Computed values

crystal  case  theory  E_vac − E_CBM [eV]  experiment
α-molybdenum(VI) oxide  isolated sheet, 2-layer-thick film  LDA  6.97  MoO3 (Pnma): electron affinity = 6.4 eV